compound	space group	case	method	result
Li5SbS4	R-3m	-	r²SCAN	density ρ 2.64 g/cm^3; E_hull (compound itself excluded from the hull) 48 meV/atom; atomisation energy per atom 3.40 eV atom⁻¹
DyZnGa2Ge3	P1	-	r²SCAN	density ρ 6.24 g/cm^3; electronic density of states at the Fermi level N(E_F) 0.373 per eV per atom
WC-type zirconium monosulfide	-	spin-restricted	r²SCAN	density ρ 5.72 g/cm^3; atomisation energy per atom 6.18 eV atom⁻¹; electronic density of states at the Fermi level N(E_F) 0.07 per eV per atom
Sm2Zn6Sb7	R-3m	-	r²SCAN	density ρ 6.19 g/cm^3; electronic density of states at the Fermi level N(E_F) 0.158 per eV per atom
BaGdMo2O6	P21	-	r2SCAN+U	density ρ 7.30 g/cm^3; E_hull (compound itself excluded from the hull) 44 meV/atom
Li3ScIrO6	C2	-	r²SCAN	density ρ 5.37 g/cm^3; E_hull (compound itself excluded from the hull) 71 meV/atom; atomisation energy per atom 5.02 eV atom⁻¹
Ta2NbSi	I-4	-	PBE	density ρ 11.74 g/cm^3; atomisation energy per atom 7.36 eV atom⁻¹
Eu4RhPt3	Pmm2	-	r²SCAN	density ρ 11.27 g/cm^3; atomisation energy per atom 4.77 eV atom⁻¹; electronic density of states at the Fermi level N(E_F) 1.54 per eV per atom
MnSnF4	I41md	-	r2SCAN+U+rVV10	density ρ 4.42 g/cm^3
CsMnVF6	Imma	-	r2SCAN+U	density ρ 3.91 g/cm^3; E_hull (compound itself excluded from the hull) -17 meV/atom
Co2TcO4	Imm2	-	r2SCAN+U	density ρ 6.05 g/cm^3
MgCo(TeO3)2	Pmc21	-	r2SCAN+U	density ρ 4.88 g/cm^3; E_hull (compound itself excluded from the hull) 31 meV/atom